r²SCAN run on PdAuSnBi (space group P3m1), neutral gold antisite on the palladium site (Au_Pd), 36-atom cell, from the pure elements finished: formation energy E_f = 0.7 eV
DD-r²SCANH run on MgCd2S2Se (space group Imm2) finished: calculated largest gap near E_F = 3.030 eV, calculated occupied-unoccupied gap = 3.030 eV